First-principles data

hexagonal TaN (space group #187), WC-type structure, in hydrostatic tension by r²SCAN (remark: past the first instability in r2SCAN) -> strain energy (at 12% mean linear strain) 1074.8 meV/atom, strain energy (at 14% mean linear strain) 1377.8 meV/atom, strain energy (at 16% mean linear strain) 1695.6 meV/atom, strain energy (at 18% mean linear strain) 2023.5 meV/atom, strain energy (at 20% mean linear strain) 2356.7 meV/atom
low-density a-InGaZnO<sub>4</sub> (ρ = 5.24 g/cm³), O atom (bonded to 1 In and 2 Ga; 3.35 Å from the defect) at interstitial H (charge -1; as H on metal; nearest metals Ga at 1.6 Å, In at 2.0 Å, Ga at 2.9 Å, Ga at 3.1 Å and Ga at 3.1 Å) by r²SCAN (remark: not checked against measurements; a learned potential made the glass; usually not the lowest form at this charge; without the cell's charged background, about 0.2 eV higher per unit of positive charge; with the core hole its sign may differ) -> initial-state O 1s binding-energy shift (relative to its element's mean in the defect-free film) 0.16 eV, initial-state O 1s binding-energy shift (relative to the same atom without the defect) 0.08 eV
heavily indium-doped SiGe (F-43m, 1.5×10²¹ dopant atoms/cm³ on 6.25% of the silicon sites), ordered alloy, neutral dopants in a periodic supercell, undoped r2SCAN lattice parameters, without SOC by r²SCAN (remark: not checked against measurements) -> energy of the conduction valley at L relative to the band edge (undoped host) 0.421 eV
gaseous SiClI, name: chloroiodosilylene by ωB97M-V//ωB97X-D3(BJ) -> vertical ionization energy 9.38 eV, adiabatic ionization energy 9.12 eV
1,3-diisopropyltriazene adsorbed on α-cristobalite SiO2(101) with 4.9 single silanols per nm², coverage 0.61 per nm², intact by RPBE-D3//r2SCAN+rVV10 (remark: the same calculation in r2SCAN+rVV10 missed its lab check) -> adsorption energy (negative if bound) -0.97 eV
amorphous In-Ga-Zn oxide (In:Ga:Zn = 3:1:2), O atom (of a hydroxyl; neighbours Zn at 2.07 Å (which has 4 O), In at 2.12 Å (5 O); H at 0.981 Å; 0.98 Å from the defect) at interstitial H (charge +1; as a hydroxyl; nearest metals Zn at 2.4 Å, In at 2.7 Å, In at 2.7 Å, In at 2.7 Å and Ga at 3.4 Å) by LAK with a full core hole on r2SCAN geometries (remark: such values missed their lab check; a learned potential made the glass) -> shift of the onset of the O K-edge absorption (relative to the same atom without the defect) 2.37 eV, shift of the centroid of the O K-edge absorption (relative to the same atom without the defect) 1.20 eV
wet-etch step in which HF in water breaks the In-As bond of the InAs cluster model In(OH)<sub>2</sub>(H<sub>2</sub>O)-AsH<sub>2</sub>, 3 additional explicit waters, etchant concentration 1 mol L⁻¹, via initial coordination of the entering ligand to the metal, not the lowest route located by ωB97M-V/C-PCM//B3LYP-D4 (remark: this method missed its lab check; the metal has fewer neighbors than in many solids, so may react far more easily than its film; the metal may hold too few waters; ωB97M-V's barriers on metals are below measured ones) -> Gibbs energy barrier at 25 °C (largest rise from the reactants or any minimum reached first) 115.7 kJ/mol
bare Cu(111), MoCl5 adsorbed on a full inhibitor layer of pyridine (bound by pyridine → C5H4N* + ½ H2; 4.7 per nm²), less one molecule per cell,, 1.48 nm² cell by transition-state theory on r2SCAN+rVV10 (remark: not checked against measurements; with estimated vibrations) -> Arrhenius activation energy of molecular desorption (400 °C) 3.53 eV, log10 of the prefactor of molecular desorption in s⁻¹ (400 °C) 17.7, log10 of the rate constant of molecular desorption in s⁻¹ (250 °C) -16.4, log10 of the rate constant of molecular desorption in s⁻¹ (400 °C) -8.8, log10 of the rate constant of molecular desorption in s⁻¹ (550 °C) -3.9
gaseous [SnBr4]2 by PBE0-D3(BJ) -> dipole moment 0.03 D, HOMO energy -8.78 eV, calculated HOMO-LUMO gap 5.33 eV, zero-point energy 17.9 kJ/mol, standard entropy at 298 K 657 J/(mol K), harmonic wavenumber of the strongest infrared band 281 cm-1
t-phase ZrO<sub>2</sub> (P42/nmc) with 9.38% Cd (cation-site basis) and 4.69% compensating O vacancies (O-site basis), fully relaxed, single Zr<sub>29</sub>Cd<sub>3</sub>O<sub>61</sub> SQS by r2SCAN+rVV10 (remark: the tetragonal cell is distorted, and is tetragonal only on average) -> mean Bader charge of Cd 1.35 e, mean Bader charge of Zr 2.69 e, mean Bader charge of O -1.34 e
the gas-phase reaction Al(CH3CH(CH3)O)(CH3)2 + Si(OOH)(OSiH3)3 → Al(OOSi(OSiH3)3)(CH3CH(CH3)O)(CH3) + CH4, second reactant: a molecular model of a hydroperoxide; surface modeled: silica by ωB97M-V//ωB97X-D3(BJ) (remark: another of the model's groups binds in the highest saddle, which may lie too low) -> Eckart tunneling factor at the highest transition state (100 °C) 1, Eckart tunneling factor at the highest transition state (200 °C) 1, Eckart tunneling factor at the highest transition state (300 °C) 1, Eckart tunneling factor at the highest transition state (400 °C) 1
NO adsorption complex on clean Ti(0001), non-dissociative adsorption, θ = 0.84 nm⁻² by rev-vdW-DF2 (remark: the same calculation in r2SCAN+rVV10 missed its lab check; the program warned about an electronic state; at best metastable, as a reacted form is lower in r2SCAN+rVV10) -> adsorption energy (negative if bound) -5.90 eV
organosilicate glass (SiCOH) in porous form (methyl:Si = 2:3, cell formula Si<sub>27</sub>C<sub>18</sub>O<sub>45</sub>H<sub>54</sub>), one NH3 molecule, at the bottleneck of one simulation cell, centered 2.45 Å from the nearest atom of the unperturbed glass, shortest guest–host contact H···H 2.29 Å by r2SCAN+rVV10 (remark: not checked against measurements; the glass is a bond-switching model; the top is approximate, as no saddle converged) -> barrier to permeation (highest point of the easiest path through the glass, relative to the free gas) -0.24 eV, barrier to diffusion (highest point of the easiest path through the glass, relative to the lowest site) 0.20 eV, zero-point correction to the barrier to permeation 0.05 eV
amorphous In-Ga-Zn-O (In:Ga:Zn = 2:1:3), O atom (bonded to 3 In and 1 Zn; 3.04 Å from the defect) at an O vacancy (charge +2; the missing O was bonded to 1 In and 2 Zn; nearest metals Zn at 2.2 Å, Zn at 2.3 Å, In at 2.4 Å, Zn at 3.1 Å and In at 3.1 Å) by LAK on r2SCAN geometries (remark: such values missed their lab check; a learned potential made the glass) -> quadrupole coupling C_Q of ¹⁷O 2.21 MHz
TiN (100), bare, reaction Ru(EtCp)(dmpd) → Ru(EtCp)* + dmpd* (Ru(EtCp)(dmpd) = (2,4-dimethylpentadienyl)(ethylcyclopentadienyl)ruthenium) at a full inhibitor layer of trimethoxy(propyl)silane (bound by Si(nPr)(OMe)3 → SiC5H13O2* + CH3O*; 1.7 per nm²), in-plane cell area 1.78 nm², pressure of the gas 10 Pa by transition-state theory on rev-vdW-DF2//r2SCAN+rVV10 (remark: not checked against measurements; a structure isn't fully relaxed; from a constrained structure, not a true saddle; its electronic state is in doubt; with estimated vibrations) -> log10 of the rate constant of the reaction from the adsorbed state in s⁻¹ (250 °C) -37.8
wurtzite BeO (space group #186), interstitial Zn (Zn<sub>i</sub>) by r2SCAN with HSE06 band edges (remark: a lower state may be missing; the guest may have taken a host atom's site; such peaks were too low in GaN) -> emission peak if radiative (hole capture at charge +1) 3.95 eV
Ge(001) surface with a 2×1 surface unit cell and Cl termination, reaction H2(g) + Cl* → H* + HCl(g) (exchange with a surface group; the two bonds swap partners) at a surface Sn atom next to Ge, 2.56 nm² simulation cell by r2SCAN+rVV10 -> zero-point correction to the activation barrier (from the adsorbed state) 0.00 eV, zero-point correction to the transition-state energy (relative to the separated reactants) 0.04 eV, zero-point correction to the adsorption energy before reaction 0.04 eV, zero-point correction to the reaction energy (from the separated reactants to the separated products) 0.05 eV
gas-phase dissociative electron attachment e⁻ + 4-MeC6H4NH2 → C7H8N (SMILES Cc1ccc([NH])cc1) + H⁻, parent molecule: 4-methylaniline by CCSD(T)//ωB97X-D3(BJ) (remark: not checked against measurements) -> thermochemical threshold energy at 0 K 3.11 eV
clean molybdenum (110) surface, bis(ethylbenzene)molybdenum adsorbed on a full inhibitor layer of ethanol (bound by EtOH → C2H5O* + ½ H2; 5.9 per nm²), in-plane cell area 1.54 nm², pressure of the gas 10 Pa by transition-state theory on rev-vdW-DF2//r2SCAN+rVV10 (remark: not checked against measurements; with estimated vibrations) -> log10 of the equilibrium fractional coverage by the intact molecule, ignoring reactions (250 °C) -11.3
an extra Ta atom in amorphous Ta50N32O18, relaxed from the largest voids, mean over sites by RPBE on r2SCAN geometries (remark: the same calculation in r2SCAN missed its lab check; a learned potential made the glass; single hops understate the barrier to diffusion) -> barrier of the easiest single hop 1.22 eV, solution energy at the easiest hop's saddle (against bulk Ta) 1.54 eV
cyclo[C(CH<sub>2</sub>CH<sub>3</sub>)(SiI<sub>2</sub>)CHCHCHCH]* → EtCp* + SiI<sub>2</sub>* on Ni/Si-terminated NiSi(111) by harmonic transition-state theory on r2SCAN+rVV10//rev-vdW-DF2 (remark: the same calculation in rev-vdW-DF2 missed its lab check on barriers) -> log10 of the forward rate constant in s⁻¹ (200 °C) 7.2, log10 of the forward rate constant in s⁻¹ (300 °C) 8.3, log10 of the forward rate constant in s⁻¹ (400 °C) 9.1
reaction S<sub>2</sub>Cl<sub>2</sub>(g) + e⁻ → SSCl⁺(g) + Cl⁻(g) + e⁻, parent molecule: disulfur dichloride by CCSD(T)//ωB97X-D3(BJ) (remark: not checked against measurements) -> thermochemical threshold energy at 0 K 7.60 eV
a Si vacancy with added 2 H near the interface of Si3N4 on Si(001), 3.8 Å into the Si from interface 1 by HSE (remark: one site in one model) -> net spin moment (charge state 0) 0.00 μB
gaseous 2-C4F8, name: (E)-octafluoro-2-butene by r2SCAN-D4//ωB97X-D3(BJ) -> adiabatic ionization energy 10.47 eV